DFT results

Task: estimate the PET-OMat-S (machine-learned potential) result for O10SbTa3 [Pmm2].
Answer: volume per atom 13 A^3/atom

Q: What does PBEsol give for NiP [Cmcm]?
A: The electronic density of states near the Fermi level (within about 0.2 eV) is 0.424 states/eV per atom, the ⟨vF⟩ is 6.443 10⁵ m/s, the ħω_p (directional average) is 6.816 eV and the direction-averaged resistivity scaling figure of merit (ρ0λ) is 7.978 10⁻¹⁶ Ω m².